Computed values

Compound; Space group; Method; Remark; Electron effective mass [m_0]
InGa2AlSb4; No. 25; PW91; doubtful: the gap is so narrow that the bands may be inverted; 0.02
GaB5N6; No. 189; rev-vdW-DF2; doubtful; 1.01